First-principles data

Compound  Symmetry  Case  Functional  Result
AlGaIr  #216  -  the learned potential PET-MAD, at its own relaxed structure and not DFT's  equilibrium volume predicted by a machine-learned interatomic potential 17.08 Å3/atom; ML-potential energy of formation for structures optimised with the same potential -0.583 eV per atom; ML-potential decomposition energy (negative if stable, all structures relaxed with the same potential) 137 meV/atom
TaOF3 (tantalum oxide trifluoride)  #87  -  r2SCAN+rVV10  magnetic moment 0.00 μB per atom
SnRu2Pa2  #65  -  DFT-r2SCAN  V/N 21.7 Å3/atom
CdPoO3  Cc  -  DFT-PBEsol  Debye average elastic wave velocity (vm) 1.38 km/s; maximum speed of sound in any direction 4.38 km/s; speed of the slowest acoustic mode in its slowest direction 0.51 km/s; acoustic impedance Z (polycrystal) 29.4 MRayl; Cahill minimum thermal conductivity κ_min at 300 K 0.55 W/(m·K)
NiMgSi  #129  -  DFT-r2SCAN  V/N 14.9 Å3/atom
PdNa2Cl5  #2  non-spin-polarized  DFT-r2SCAN  formation energy per atom -1.35 eV per atom
Ag3CaSi2  #191  -  DFT-r2SCAN  magnetic moment 0.00 μB per atom
LiAgB2O4  P-1  -  r2SCAN+rVV10  V/N 10.0 Å3/atom